Calculated properties

harmonic transition-state theory on optB88-vdW//rev-vdW-DF2 predicts that the reaction CFO* → CF* + O* on W(110) (remark: the same calculation in rev-vdW-DF2 missed its lab check on barriers) has a base-10 logarithm of the forward reaction rate constant in s⁻¹ at 200 °C of 10.9, a base-10 logarithm of the forward reaction rate constant in s⁻¹ at 300 °C of 11.3, a base-10 logarithm of the forward reaction rate constant in s⁻¹ at 400 °C of 11.6 and a log10(k_rev/s⁻¹) at 300 °C, per site at unit coverages of -4.2.
harmonic transition-state theory on RPBE//rev-vdW-DF2 predicts that the reaction Mo((CH3)3CN)2Cl2* + Si* → Mo((CH3)3CN)2Cl* + SiCl* on Mo(110) has a lg(k_f/s⁻¹) at 200 °C, site-normalised, unit coverages of -2.3, a lg(k_f/s⁻¹) at 300 °C, site-normalised, unit coverages of 0.2, a lg(k_f/s⁻¹) at 400 °C, site-normalised, unit coverages of 2.0 and a log10(k_rev/s⁻¹) at 300 °C, per site at unit coverages of 2.7.
harmonic transition-state theory on optB88-vdW//rev-vdW-DF2 gives scission of surface-bound CH3C(C)(CH3)NH2 into surface-bound CH3C(CH3)NH2 and a carbon adatom on Rh(111) (remark: the same calculation in rev-vdW-DF2 missed its lab check on barriers; the barrier may be too low, as DFT didn't follow the whole path) a base-10 logarithm of the forward reaction rate constant in s⁻¹ at 200 °C of 3.3, a base-10 logarithm of the forward reaction rate constant in s⁻¹ at 300 °C of 5.2, a base-10 logarithm of the forward reaction rate constant in s⁻¹ at 400 °C of 6.6 and a log10(k_rev/s⁻¹) at 300 °C, per site at unit coverages of 7.3.
harmonic transition-state theory on RPBE//rev-vdW-DF2 predicts that CCHCH2CHCCCH2CO(a) → CH2CCCHCH2CHC(a) + CO(a) on the iridium (111) surface has a base-10 logarithm of the forward reaction rate constant in s⁻¹ at 200 °C of 6.0, a base-10 logarithm of the forward reaction rate constant in s⁻¹ at 300 °C of 7.4, a base-10 logarithm of the forward reaction rate constant in s⁻¹ at 400 °C of 8.3 and a log10(k_rev/s⁻¹) at 300 °C, per site at unit coverages of 1.0.
harmonic transition-state theory on r2SCAN+rVV10//rev-vdW-DF2 predicts that the reaction Ru(C6H6)(tmm)* + O* → Ru(cyclo[CCHCHCHCHCH])(tmm)* + OH* on Ru(0001) (tmm: trimethylenemethane) (remark: the same calculation in rev-vdW-DF2 missed its lab check on barriers) has a lg(k_f/s⁻¹) at 200 °C, site-normalised, unit coverages of -3.7, a lg(k_f/s⁻¹) at 300 °C, site-normalised, unit coverages of -0.9, a lg(k_f/s⁻¹) at 400 °C, site-normalised, unit coverages of 1.1 and a log10(k_rev/s⁻¹) at 300 °C, per site at unit coverages of -25.3.
harmonic transition-state theory on rev-vdW-DF2 predicts that the reaction MoO2Br* → MoOBr* + O* on Si-terminated hexagonal MoSi2(10-11) (remark: this method missed its lab check on barriers; no saddle, as the path falls straight to the products) has a base-10 logarithm of the forward reaction rate constant in s⁻¹ at 200 °C of 3.2, a base-10 logarithm of the forward reaction rate constant in s⁻¹ at 300 °C of 4.8, a base-10 logarithm of the forward reaction rate constant in s⁻¹ at 400 °C of 6.0 and a log10(k_rev/s⁻¹) at 300 °C, per site at unit coverages of 4.6.
harmonic transition-state theory on RPBE//rev-vdW-DF2 gives the reaction SiHF* → SiH* + F* on Co/Si-terminated CoSi(100) a base-10 logarithm of the forward reaction rate constant in s⁻¹ at 200 °C of 6.3, a base-10 logarithm of the forward reaction rate constant in s⁻¹ at 300 °C of 7.4, a base-10 logarithm of the forward reaction rate constant in s⁻¹ at 400 °C of 8.3 and a log10(k_rev/s⁻¹) at 300 °C, per site at unit coverages of 9.1.